GGA-PBEsol predicts that a (001)-oriented surface of β-BiFeO3 (5.4 Å thick film) (remark: not the ground state) has an electron affinity of 3.67 eV.
GGA-PBEsol predicts that a (010)-oriented surface of monoclinic RhNbO4 (rhodium niobium oxide) (P2/c) (17.1 Å thick film) has an electron affinity of 5.80 eV.